[PBE0] Al3InAs4 (P-43m, cubic): calculated bandgap = 2.84 eV